First-principles data

Calculations on CuO2F in #20 (-3% biaxial strain in the (001) plane, other dimensions held) with PBEsol+DMFT yield a largest paramagnetic-state d-shell local moment at long times of 0.108 μB, an instantaneous d-shell moment (maximum over sites) of 0.920 μB and a m*/m_band of 1.450.